Simulation summary

Compound, System, Theory, Remark, Result
third transition state for H2SO4-assisted hydrolysis of the Si–N bond in the silicon nitride cluster model Si(OH)3-NH2 in aqueous solution, "3 further explicit waters, etchant at 1 mol/L, its parts already together, associative path; at this point: Si-N breaks and H transfer", ωB97M-V/SMD//B3LYP-D4, -, WBI of the Si–N bond to the leaving group 0.19; IAO partial charge of the central Si 1.91 e; IAO atomic charge on the departing N atom -0.82 e
second saddle point on the pathway for aqueous-phase Si–N cleavage by H2SO4 in a Si(NH2)2F–NHSiH3 cluster representing silicon nitride, "3 further explicit waters, etchant at 1 mol/L, its parts already together, associative path; at this point: H transfer", ωB97M-V/SMD//B3LYP-D4, -, WBI of the Si–N bond to the leaving group 0.84; IAO partial charge of the central Si 1.84 e; IAO atomic charge on the departing N atom -1.17 e
second transition state in the aqueous cleavage of the Si-N bond of Si(NH2)2F-NHSiH3 (a cluster model of silicon nitride) by water (helped by acetic acid), "3 further explicit waters, etchant at 1 mol/L, associative path; at this point: H transfer", ωB97M-V/SMD//B3LYP-D4, -, WBI of the Si–N bond to the leaving group 0.77; IAO partial charge of the central Si 1.80 e; IAO atomic charge on the departing N atom -1.18 e
"first intermediate of aqueous Si-N bond cleavage by H2O, assisted by H3PO4, in Si(NHSiH3)2(NH2)-NHSiH3 (silicon nitride cluster model)", "3 further explicit waters, etchant at 1 mol/L, associative path; at this point: adduct", ωB97M-V/SMD//B3LYP-D4, -, WBI of the Si–N bond to the leaving group 0.69; IAO partial charge of the central Si 1.71 e; IAO atomic charge on the departing N atom -1.15 e; Si-O Wiberg bond order (new bond) 0.43
the first transition state in the aqueous cleavage of the Si-N bond of Si(NH2)2(OH)-NHSiH3 (a cluster model of silicon nitride) by HF2⁻ with NH4⁺, "3 further explicit waters, etchant at 1 mol/L, its parts already together, associative path; at this point: Si-F forms", ωB97M-V/SMD//B3LYP-D4, -, WBI of the Si–N bond to the leaving group 0.81; IAO partial charge of the central Si 1.81 e; IAO atomic charge on the departing N atom -1.18 e; Wiberg index of the developing Si···F bond 0.14
first saddle point on the pathway for aqueous-phase Si–N cleavage by HCl in a Si(NH2)3–NHSiH3 cluster representing silicon nitride, "3 further explicit waters, etchant at 1 mol/L, its parts already together, associative path; at this point: Si-Cl forms", ωB97M-V/SMD//B3LYP-D4, -, WBI of the Si–N bond to the leaving group 0.51; IAO partial charge of the central Si 1.68 e; IAO atomic charge on the departing N atom -0.94 e; Wiberg index of the developing Si···Cl bond 0.27
third transition state for H3PO4-assisted hydrolysis of the Si–N bond in the silicon nitride cluster model Si(NH2)3-NH2 in aqueous solution, "3 further explicit waters, etchant at 1 mol/L, associative path; at this point: 2 H transfers", ωB97M-V/SMD//B3LYP-D4, -, WBI of the Si–N bond to the leaving group 0.44; IAO partial charge of the central Si 1.73 e; IAO atomic charge on the departing N atom -0.77 e
second transition state in the aqueous cleavage of the Si-N bond of Si(NHSiH3)2(NH2)-NHSiH3 (a cluster model of silicon nitride) by water, "3 further explicit waters, in pure water, associative path; at this point: 2 H transfers", ωB97M-V/SMD//B3LYP-D4, -, WBI of the Si–N bond to the leaving group 0.50; IAO partial charge of the central Si 1.72 e; IAO atomic charge on the departing N atom -1.03 e
intermediate in the aqueous cleavage of the Si-N bond of Si(OSiH3)2(OH)-NHSiH3 (a cluster model of silicon oxynitride) by acid hydrolysis with H3O⁺, "3 further explicit waters, etchant at 1 mol/L, associative path; at this point: adduct", ωB97M-V/SMD//B3LYP-D4, -, WBI of the Si–N bond to the leaving group 0.44; IAO partial charge of the central Si 1.86 e; IAO atomic charge on the departing N atom -0.93 e
first transition state in the aqueous cleavage of the Si-N bond of SiF3-NHSiH3 (a cluster model of silicon nitride) by HF with H3O⁺, "3 further explicit waters, etchant at 1 mol/L, its parts already together, associative path; at this point: Si-F forms and H transfer", ωB97M-V/SMD//B3LYP-D4, the vibrations don't confirm a saddle, WBI of the Si–N bond to the leaving group 0.86; IAO partial charge of the central Si 2.06 e; IAO atomic charge on the departing N atom -1.21 e; Wiberg index of the developing Si···F bond 0.06
the second intermediate in the aqueous cleavage of the Si-N bond of Si(NHSiH3)2(OH)-NHSiH3 (a cluster model of silicon nitride) by H3PO4, "3 further explicit waters, etchant at 1 mol/L, associative path; at this point: adduct", ωB97M-V/SMD//B3LYP-D4, -, WBI of the Si–N bond to the leaving group 0.45; IAO partial charge of the central Si 1.78 e; IAO atomic charge on the departing N atom -0.94 e
seventh transition state in the aqueous cleavage of the Si-N bond of Si(NH2)3-N(SiH3)2 (a cluster model of silicon nitride) by water (helped by NH4⁺), "3 further explicit waters, etchant at 1 mol/L, associative path; at this point: Si-N breaks", ωB97M-V/SMD//B3LYP-D4, -, WBI of the Si–N bond to the leaving group 0.17; IAO partial charge of the central Si 1.75 e; IAO atomic charge on the departing N atom -1.13 e
third transition state in the aqueous cleavage of the Si-N bond of Si(OSiH3)(NH2)2-NHSiH3 (a cluster model of silicon oxynitride) by water, "3 further explicit waters, in pure water, associative path; at this point: H transfer", ωB97M-V/SMD//B3LYP-D4, -, WBI of the Si–N bond to the leaving group 0.41; IAO partial charge of the central Si 1.77 e; IAO atomic charge on the departing N atom -0.95 e
third intermediate in the aqueous cleavage of the Si-N bond of SiF3-N(SiH3)2 (a cluster model of silicon nitride) by NH2O⁻, "3 further explicit waters, etchant at 1 mol/L, associative path; at this point: adduct", ωB97M-V/SMD//B3LYP-D4, -, WBI of the Si–N bond to the leaving group 0.70; IAO partial charge of the central Si 1.94 e; IAO atomic charge on the departing N atom -1.33 e; Si-O Wiberg bond order (new bond) 0.71
"first intermediate in silicon nitride etching by aqueous H3PO4, modeled as Si-N cleavage in the Si(NH2)2(OH)-NH2 cluster", "3 further explicit waters, etchant at 1 mol/L, associative path; at this point: adduct", ωB97M-V/SMD//B3LYP-D4, -, WBI of the Si–N bond to the leaving group 0.79; IAO partial charge of the central Si 1.80 e; IAO atomic charge on the departing N atom -1.02 e
first activated complex in the rupture of the Si–N bond of Si(NHSiH3)2(NH2)–NH2 (a cluster mimicking silicon nitride) by HF2⁻ in aqueous medium, "3 further explicit waters, etchant at 1 mol/L, associative path; at this point: Si-F forms", ωB97M-V/SMD//B3LYP-D4, -, WBI of the Si–N bond to the leaving group 0.82; IAO partial charge of the central Si 1.75 e; IAO atomic charge on the departing N atom -1.00 e; Wiberg index of the developing Si···F bond 0.12
third transition state in the aqueous cleavage of the Si-N bond of Si(NHSiH3)F2-NHSiH3 (a cluster model of silicon nitride) by acid hydrolysis with H3O⁺, "3 further explicit waters, etchant at 1 mol/L, associative path; at this point: Si-N breaks", ωB97M-V/SMD//B3LYP-D4, -, WBI of the Si–N bond to the leaving group 0.07; IAO partial charge of the central Si 1.99 e; IAO atomic charge on the departing N atom -1.02 e
second intermediate in the aqueous cleavage of the Si-N bond of Si(NH2)2F-NHSiH3 (a cluster model of silicon nitride) by H2O2 (keeping its O-O bond), "3 further explicit waters, etchant at 1 mol/L, associative path; at this point: adduct", ωB97M-V/SMD//B3LYP-D4, -, WBI of the Si–N bond to the leaving group 0.80; IAO partial charge of the central Si 1.81 e; IAO atomic charge on the departing N atom -1.17 e; Si-O Wiberg bond order (new bond) 0.42
second transition state in the aqueous cleavage of the Si-N bond of SiF3-NH2 (a cluster model of silicon nitride) by water, "3 further explicit waters, in pure water, associative path; at this point: H transfer", ωB97M-V/SMD//B3LYP-D4, -, WBI of the Si–N bond to the leaving group 0.76; IAO partial charge of the central Si 1.98 e; IAO atomic charge on the departing N atom -1.03 e
fourth transition state in the aqueous cleavage of the Si-N bond of Si(NH2)2-NH in the ring Si(NH2)2NH(SiH2NH)2 (a cluster model of silicon nitride) by water (helped by H3PO4), "3 further explicit waters, etchant at 1 mol/L, associative path; at this point: H transfer", ωB97M-V/SMD//B3LYP-D4, -, WBI of the Si–N bond to the leaving group 0.46; IAO partial charge of the central Si 1.75 e; IAO atomic charge on the departing N atom -0.95 e
the first transition state in the aqueous cleavage of the Si-N bond of Si(SiH3)(NH2)2-NHSiH3 (a cluster model of silicon-rich nitride) by HF, "3 further explicit waters, etchant at 1 mol/L, associative path; at this point: Si-F forms", ωB97M-V/SMD//B3LYP-D4, -, WBI of the Si–N bond to the leaving group 0.81; IAO partial charge of the central Si 1.37 e; IAO atomic charge on the departing N atom -1.17 e; Wiberg index of the developing Si···F bond 0.20
second activated complex in the rupture of the Si–N bond of Si(NH2)3–N(SiH3)2 (a cluster mimicking silicon nitride) by H2F3⁻ in aqueous medium, "3 further explicit waters, etchant at 1 mol/L, associative path; at this point: H transfer", ωB97M-V/SMD//B3LYP-D4, -, WBI of the Si–N bond to the leaving group 0.58; IAO partial charge of the central Si 1.74 e; IAO atomic charge on the departing N atom -1.22 e
second transition state in the aqueous cleavage of the Si-N bond of Si(NHSiH3)3-NH2 (a cluster model of silicon nitride) by NH2OH (by its O), "3 further explicit waters, etchant at 1 mol/L, associative path; at this point: Si-N breaks", ωB97M-V/SMD//B3LYP-D4, -, WBI of the Si–N bond to the leaving group 0.17; IAO partial charge of the central Si 1.74 e; IAO atomic charge on the departing N atom -0.82 e
second transition state in the aqueous cleavage of the Si-N bond of Si(NH2)2F-NHSiH3 (a cluster model of silicon nitride) by acetic acid, "3 further explicit waters, etchant at 1 mol/L, associative path; at this point: H transfer", ωB97M-V/SMD//B3LYP-D4, -, WBI of the Si–N bond to the leaving group 0.76; IAO partial charge of the central Si 1.81 e; IAO atomic charge on the departing N atom -1.18 e
the seventh transition state in the aqueous cleavage of the Si-N bond of Si(CH3)(NH2)2-NHSiH3 (a cluster model of SiCN) by HF, "3 further explicit waters, etchant at 1 mol/L, associative path; at this point: Si-N breaks", ωB97M-V/SMD//B3LYP-D4, -, WBI of the Si–N bond to the leaving group 0.22; IAO partial charge of the central Si 1.70 e; IAO atomic charge on the departing N atom -0.96 e
fourth transition state in the aqueous cleavage of the Si-N bond of Si(NH2)2F-NH2 (a cluster model of silicon nitride) by F⁻, "3 further explicit waters, etchant at 1 mol/L, associative path; at this point: Si-N breaks", ωB97M-V/SMD//B3LYP-D4, -, WBI of the Si–N bond to the leaving group 0.09; IAO partial charge of the central Si 1.85 e; IAO atomic charge on the departing N atom -0.84 e
first intermediate in the aqueous cleavage of the Si-N bond of Si(NH2)3-NHSi(NH2)3 (a cluster model of silicon nitride) by HF with H3O⁺, "3 further explicit waters, etchant at 1 mol/L, its parts already together, associative path; at this point: adduct", ωB97M-V/SMD//B3LYP-D4, -, WBI of the Si–N bond to the leaving group 0.73; IAO partial charge of the central Si 1.77 e; IAO atomic charge on the departing N atom -1.19 e; Si-F Wiberg bond order (new bond) 0.46
third intermediate in the aqueous cleavage of the Si-N bond of Si(NH2)3-NHSi(CH3)3 (a cluster model of SiCN) by acid hydrolysis with H3O⁺, "3 further explicit waters, etchant at 1 mol/L, associative path; at this point: adduct", ωB97M-V/SMD//B3LYP-D4, -, WBI of the Si–N bond to the leaving group 0.70; IAO partial charge of the central Si 1.74 e; IAO atomic charge on the departing N atom -1.16 e; Si-O Wiberg bond order (new bond) 0.75
fifth transition state in the aqueous cleavage of the Si-N bond of Si(NH2)2F-NHSiH3 (a cluster model of silicon nitride) by HF2⁻, "1 further explicit water, etchant at 1 mol/L, associative path; at this point: H transfer", ωB97M-V/SMD//B3LYP-D4, -, WBI of the Si–N bond to the leaving group 0.36; IAO partial charge of the central Si 1.86 e; IAO atomic charge on the departing N atom -0.95 e
the fifth transition state in the aqueous cleavage of the Si-N bond of Si(NH2)3-N(SiH3)2 (a cluster model of silicon nitride) by HF with H3PO4, "3 further explicit waters, etchant at 1 mol/L, its parts already together, associative path; at this point: Si-N breaks", ωB97M-V/SMD//B3LYP-D4, -, WBI of the Si–N bond to the leaving group 0.10; IAO partial charge of the central Si 1.84 e; IAO atomic charge on the departing N atom -1.17 e
TS1 for H2SO4-assisted Si–N hydrolysis of Si(NH2)3-N(SiH3)2 (Si3N4 cluster model) in water, "3 further explicit waters, etchant at 1 mol/L, its parts already together, associative path; at this point: Si-O forms", ωB97M-V/SMD//B3LYP-D4, -, WBI of the Si–N bond to the leaving group 0.83; IAO partial charge of the central Si 1.74 e; IAO atomic charge on the departing N atom -1.32 e; Wiberg index of the developing Si···O bond 0.15
third transition state in the aqueous cleavage of the Si-N bond of Si(NHSiH3)2(OH)-NHSiH3 (a cluster model of silicon nitride) by water (helped by F⁻), "3 further explicit waters, etchant at 1 mol/L, associative path; at this point: Si-N breaks", ωB97M-V/SMD//B3LYP-D4, -, WBI of the Si–N bond to the leaving group 0.21; IAO partial charge of the central Si 1.78 e; IAO atomic charge on the departing N atom -0.98 e